{"compound": "Mo4InGeC2", "space_group": "P-6m2, No. 187", "system": "N_C, on 1 of 8 sublattice sites", "method": "r²SCAN", "energy of substitution [eV]": 0.09}